Computed values

DFT-PBEsol gives Na<sub>2</sub>Li<sub>2</sub>CaP<sub>2</sub> (#166) (-2.4% uniaxial strain along [1-100], other dimensions held) (remark: without LO-TO splitting) an ω<sub>max</sub>(Γ) of 442 cm^-1.